Calculated properties

Q: What does DFT (r2SCAN) give for Ta2ZrP (No. 63)?
A: The electric field gradient V_zz at Zr is 4.98 ×10²¹ V/m², the asymmetry parameter η of the Zr EFG tensor is 0.99, the Zr quadrupolar coupling constant C_Q (absolute value) is 21.2 MHz, the highest Zr NQR frequency is 5.62 MHz, the electric field gradient V_zz at Ta is -14.6 ×10²¹ V/m² and the asymmetry parameter η of the Ta EFG tensor is 0.84.